Computed values

Hf0.5Zr0.5O2 + 12.5 at.% Gd (cation basis), orthorhombic Pbca, antipolar, with 3.12% of O sites empty to balance the dopant charge, clamped to the polar phase's (111) plane at -2% biaxial strain, in its own lowest orientation, one quasi-random Hf14Zr14Gd4O62 cell | r²SCAN+rVV10 | effective coordination number around O 3.4 | average bond distance of O to its bonded neighbors 2.137 Å